First-principles data

Ca4Au5Ge3 in Cm, no. 8; r2SCAN meta-GGA; ratio of the second-greatest to the greatest of the three principal plasma energies: 0.56; share of sunlight that a flat surface absorbs: 46 %; transmittance of daylight through a film 10 nm thick: 28 %; plasmonic quality −ε1/ε2 at 633 nm: 0.10; reflectance at 633 nm: 53 %; contrast of the reflectance between polarisations at 633 nm: 16 points
Gd4SiS3 in R-3m; r2SCAN meta-GGA; largest atomic moment: 7.05 μB; magnetisation: 0.00 T; size of the spin polarisation at Fermi level: 0.00 %; lead of parallel spins over the best other order: -31 meV per magnetic atom
Y3Pt4Ge6(001) slab in P21/m, no. 11; r2SCAN meta-GGA; work function: 3.7 eV
Rb2Zn2O3 in C2/m; the Bethe-Salpeter equation for an X-ray absorption spectrum (on r²SCAN's bands) (remark: at one of O's 2 sites); cross-section at the first peak of the O K edge by the Bethe-Salpeter equation: 1.64 Mb
La3RhSn in Pnma, no. 62; r2SCAN meta-GGA; density: 6.46 g/cm³; energy above competing phases: 78 meV/atom; cohesive energy: 4.83 eV/atom; states at Fermi level: 0.96 per eV per atom
Au in Im-3m; r2SCAN meta-GGA; net moment: 0.0 μB/atom
rock-salt titanium mononitride in Fm-3m, no. 225; r2SCAN meta-GGA; least plasma energy over polarisations: 7.85 eV; ratio of the second-greatest to the greatest of the three principal plasma energies: 1; share of sunlight that a flat surface absorbs: 23 %; transmittance of daylight through a film 10 nm thick: 72 %; plasmonic quality −ε1/ε2 at 633 nm: 3.90; reflectance at 633 nm: 86 %
Ni5Zn2Si in I4/mmm; r2SCAN meta-GGA; volume: 11 Å³/atom